DFT results

An In atom (neighbours O at 2.03, 2.04, 2.20 and 2.22 Å; nearest metal In at 3.27 Å; 2.3 Å from the defect) at an O vacancy (charge +2; the missing O was bonded to 3 In; nearest metals In at 2.2 Å, In at 2.3 Å, In at 2.6 Å, Ga at 3.3 Å and Zn at 3.7 Å) in low-density amorphous structure of InGaZnO4 at 4.75 grams per cubic centimetre was studied in DFT (r2SCAN) (remark: not checked against measurements; a learned potential made the glass; includes a lasting rearrangement of the glass; without the cell's charged background, about 0.2 eV higher per unit of positive charge; with the core hole its sign may differ), where its In 1s binding energy shift in the initial-state approximation, relative to the In mean in the pristine film equals 1.22 eV and its initial-state chemical shift of the In 1s XPS binding energy from the same atom's defect-free value equals 0.97 eV.